## hexagonal La2O3 in P-3m1, Hf on La's site next to interstitial O, charge +2, spin 1/2, about C1 symmetry, nucleus: La with 7 O at 2.35 to 2.75 Å, 2.75 Å from the atom with the most spin
HSE06 hybrid DFT results
remark: the isotropic part lacks core polarization
¹³⁹La isotropic hyperfine coupling constant: -24.3 MHz
b(¹³⁹La) (A∥ = a_iso + 2b): -1.42 MHz